Calculated properties

crystal, system, method, remark, result
substrate-free (10-10) slab of 4 cation planes cut from hexagonal La2O3 (space group P-3m1), "Miller indices referred to a 3.9 × 3.9 × 6.1 Å cell, 2×1 surface cell, 2 HF adsorbed per 48 Å² cell on each surface", r²SCAN+rVV10, not checked against measurements, "mean bond length in cation layer 1 (counted from the surface, mean of both faces) 2.429 Å; mean bond length in cation layer 2 (counted from the surface, mean of both faces) 2.450 Å"
"slab model of the antipolar orthorhombic Pbca Hf0.5Zr0.5O2 (100) surface (free-standing, 6 cation layers)", "indices defined for lattice constants 10.0, 5.2, 5.1 Å, hafnium and zirconium occupying alternate planes, double-sided adsorption with 1 HCl per side in a 27 Å² cell", r²SCAN+rVV10, not checked against measurements, "mean bond length in cation layer 1 (counted from the surface, mean of both faces) 2.159 Å; mean bond length in cation layer 2 (counted from the surface, mean of both faces) 2.141 Å; mean bond length in cation layer 3 (counted from the surface, mean of both faces) 2.142 Å"
a free-standing (0001) film of 6 cation layers cut from wurtzite (P63mc) GaN, "2×2 cell, with 2 × (Cl⁻ added on the positive face and H⁺ added on the negative face) per 35 Å² cell", r²SCAN+rVV10, not checked against measurements, mean bond length in cation layer 1 (counted from the polarization's positive face) 1.977 Å; mean bond length in cation layer 2 (counted from the polarization's positive face) 1.933 Å; mean bond length in cation layer 3 (counted from the polarization's positive face) 1.939 Å; mean bond length in cation layer 4 (counted from the polarization's positive face) 1.939 Å; mean bond length in cation layer 5 (counted from the polarization's positive face) 1.939 Å; mean bond length in cation layer 6 (counted from the polarization's positive face) 1.922 Å
freestanding rutile-type SnO2 (P42/mnm) nanosheet with (110) faces and a thickness of 4 cation layers, "2×1 cell, on both faces each of 1 O replaced by 2 Cl, 43 Å² cell", r²SCAN+rVV10, not checked against measurements, "mean bond length in cation layer 1 (counted from the surface, mean of both faces) 2.106 Å; mean bond length in cation layer 2 (counted from the surface, mean of both faces) 2.061 Å"